DFT results

magnesium hafnium chloride MgHfCl$_{6}$ in P$\bar{3}$1c, No. 163 by r2SCAN+U+rVV10 -> lattice thermal conductivity κ$_{l}$ along the highest-conductivity direction at room temperature, calculated using r²SCAN+U with a dispersion correction 2.5 W/(m K)